First-principles data

gas-phase reaction HfCl3(StBu) → HfCl3(SH) + Me2C=CH2; transition-state theory on CCSD(T)//PBE0-D3(BJ) (remark: not checked against measurements); log10 of the high-pressure rate constant in s⁻¹ (200 °C) -5.6; log10 of the high-pressure rate constant in s⁻¹ (300 °C) -2.1; log10 of the high-pressure rate constant in s⁻¹ (400 °C) 0.3
gas-phase reaction AlCl2(OMe) → AlHCl2 + HCHO; transition-state theory on CCSD(T)//PBE0-D3(BJ) (remark: not checked against measurements; the saddle lies below the separated products); log10 of the high-pressure rate constant in s⁻¹ (200 °C) -7.8; log10 of the high-pressure rate constant in s⁻¹ (300 °C) -4.1; log10 of the high-pressure rate constant in s⁻¹ (400 °C) -1.5
the gas-phase reaction Ta(tBu)Cl4 → TaHCl4 + Me2C=CH2; transition-state theory on ωB97M(2)//PBE0-D3(BJ) (remark: not checked against measurements; the saddle lies below the separated products); log10 of the high-pressure rate constant in s⁻¹ (200 °C) 2.2; log10 of the high-pressure rate constant in s⁻¹ (300 °C) 4.0; log10 of the high-pressure rate constant in s⁻¹ (400 °C) 5.2
the gas-phase reaction Mo(O)HBr2 → MoOBr + HBr; transition-state theory on r²SCAN-D4//PBE0-D3(BJ) (remark: not checked against measurements; the saddle lies below the separated products; the products need a change of spin); log10 of the high-pressure rate constant in s⁻¹ (200 °C) -13.2; log10 of the high-pressure rate constant in s⁻¹ (300 °C) -8.5; log10 of the high-pressure rate constant in s⁻¹ (400 °C) -5.2
gas-phase reaction GeH3(iBu) → GeH2 + isobutane; transition-state theory on PBE0-D3(BJ) (remark: not checked against measurements); log10 of the high-pressure rate constant in s⁻¹ (200 °C) -12.9; log10 of the high-pressure rate constant in s⁻¹ (300 °C) -8.3; log10 of the high-pressure rate constant in s⁻¹ (400 °C) -5.0
gas-phase reaction InH2(NEtMe) → InH3 + MeN=CHMe; transition-state theory on ωB97M(2)//PBE0-D3(BJ) (remark: not checked against measurements); log10 of the high-pressure rate constant in s⁻¹ (200 °C) -1.5; log10 of the high-pressure rate constant in s⁻¹ (300 °C) 1.1; log10 of the high-pressure rate constant in s⁻¹ (400 °C) 2.9
gas-phase reaction Zr(NHtBu)(OMe)3 → Zr(NH2)(OMe)3 + Me2C=CH2; transition-state theory on ωB97M-V//PBE0-D3(BJ) (remark: not checked against measurements); log10 of the high-pressure rate constant in s⁻¹ (200 °C) -18.6; log10 of the high-pressure rate constant in s⁻¹ (300 °C) -12.9; log10 of the high-pressure rate constant in s⁻¹ (400 °C) -8.9
gas-phase reaction SiH2(NMe2)2 → SiH3(NMe2) + MeN=CH2; transition-state theory on ωB97M-V//PBE0-D3(BJ) (remark: not checked against measurements); log10 of the high-pressure rate constant in s⁻¹ (200 °C) -20.0; log10 of the high-pressure rate constant in s⁻¹ (300 °C) -14.2; log10 of the high-pressure rate constant in s⁻¹ (400 °C) -10.2
gas-phase reaction SnH3(NHMe) → SnH4 + HN=CH2; transition-state theory on ωB97M(2)//PBE0-D3(BJ) (remark: not checked against measurements); log10 of the high-pressure rate constant in s⁻¹ (200 °C) -18.2; log10 of the high-pressure rate constant in s⁻¹ (300 °C) -12.8; log10 of the high-pressure rate constant in s⁻¹ (400 °C) -9.0
gas-phase reaction Si(NiPr2)(OMe)3 → SiH(OMe)3 + iPrN=CMe2; transition-state theory on PBE0-D3(BJ) (remark: not checked against measurements); log10 of the high-pressure rate constant in s⁻¹ (200 °C) -18.3; log10 of the high-pressure rate constant in s⁻¹ (300 °C) -12.9; log10 of the high-pressure rate constant in s⁻¹ (400 °C) -9.0
gas-phase reaction P(NEt2)3 → PH(NEt2)2 + EtN=CHMe; transition-state theory on ωB97M-V//PBE0-D3(BJ) (remark: not checked against measurements); log10 of the high-pressure rate constant in s⁻¹ (200 °C) -16.4; log10 of the high-pressure rate constant in s⁻¹ (300 °C) -11.1; log10 of the high-pressure rate constant in s⁻¹ (400 °C) -7.4
gas-phase reaction Sn(OtBu)4 → Sn(OH)(OtBu)3 + Me2C=CH2; transition-state theory on r²SCAN-D4//PBE0-D3(BJ) (remark: not checked against measurements); log10 of the high-pressure rate constant in s⁻¹ (200 °C) -9.0; log10 of the high-pressure rate constant in s⁻¹ (300 °C) -4.9; log10 of the high-pressure rate constant in s⁻¹ (400 °C) -1.9